Computed values

coincidence interface of Si-terminated CoSi2(111) with Ta-terminated WC-type TaN(0001), periodic interface cell with 7:12 surface cells, 10.9° between the lattices, TaN strain -2.2% × -2.2%
functional: r²SCAN
remark: this method missed its lab check; an idealized interface
W_adh: 3.88 J/m²

fcc-Cu(111)/hcp-Ru(0001)/fcc-Cu(111) with a 7-atomic-layer Ru film, stack listed bottom to top, 13:12:13 surface unit cells, maximum strain 1.8%, twist between close-packed rows of successive crystals 16° then 16°, leads aligned
functional: r²SCAN
remark: this method missed its lab check; an idealized interface
interfacial adhesion energy between the Ru and the upper Cu: 3.33 J/m²

fcc Cu(111) / Pd3Si-terminated Fe2P-type Pd2Si(0001) junction, lower crystal first, 7:1 ratio of surface cells, max. strain 1.7%, 10° between close-packed directions of adjacent crystals
functional: r²SCAN
remark: this method missed its lab check; an idealized interface
interfacial work of adhesion, Pd2Si overlayer on Cu: 2.41 J/m²

the bcc W(110) / Ti-terminated C49 TiSi2(010) junction, listed from the bottom up, matched at 9:5 surface cells, strained by up to 1.8%, close-packed rows parallel
functional: GGA-PBEsol
remark: the same calculation in r2SCAN missed its lab check; an idealized interface; a lower structure may exist
interfacial work of adhesion, TiSi2 overlayer on W: 4.48 J/m²

bcc Mo(110) / Al4-terminated Pnma Al3Ni(011) junction, lower crystal first, 8:1 ratio of surface cells, max. strain 2.2%, 12° between close-packed directions of adjacent crystals
functional: GGA-PBEsol
remark: the same calculation in r2SCAN missed its lab check; an idealized interface
interfacial work of adhesion, Al3Ni overlayer on Mo: 3.86 J/m²

L12 Al3Sc(111) / 4 atomic planes of hcp Ru(0001) / L12 Al3Sc(111) junction, stack listed bottom to top, 3:13:3 surface unit cells, maximum strain 1.8%, twist between close-packed rows of successive crystals 16° then 16°, leads aligned
functional: GGA-PBEsol
remark: the same calculation in r2SCAN missed its lab check; an idealized interface
Wa(Ru/top Al3Sc): 4.09 J/m²

B20 CoSi(001) / 7 atomic planes of Ti-terminated rock-salt TiN(111) / B20 CoSi(001) junction, bottom-to-top order, 5:12:5 commensurate interface supercell (surface cells per layer), max. strain 2.4%, layer-to-layer twist of close-packed rows 7°, then 7°
functional: GGA-PBEsol
remark: the same calculation in r2SCAN missed its lab check; an idealized interface
work of adhesion of the top CoSi on TiN: 4.21 J/m²

C54 TiSi2(001) / CsCl-type RhAl(110) junction, written from lowest layer to highest, supercell of 5:8 surface cells, strained by no more than 1%, each crystal's close-packed rows at 23° to those just beneath, a-axis shortest, c-axis longest
functional: RPBE
remark: the same calculation in r2SCAN missed its lab check; an idealized interface
work of adhesion per unit area for RhAl atop TiSi2: 2.27 J/m²